Crystal, System, Method, Mean coordination bond length ⟨Ru–N(amine)⟩ [Å], Mean bond length from Ru to the ligand's alcohol OH [Å], Mean Ru–O(H2O) bond length [Å], H-bond count with outer waters (solute as donor), Number of H-bonds accepted from outer-shell waters
[Ru(C2H7NO)(H2O)4]²⁺ complex in water, "octahedral, singlet, ligand bound by 1 alcohol OH and 1 amine N, protonated at coordinated alcohol O; ligand, in any protonation state: ethanolamine", B3LYP-D4/C-PCM with 12 explicit outer waters, 2.101, 2.141, 2.168, 10, 4